Simulation summary

According to GGA-PBEsol, AuAgO in P4/mmm (at 2.5 GPa) (remark: without LO-TO splitting) has a maximum zone-center phonon frequency (no LO-TO splitting) of 470 cm^-1.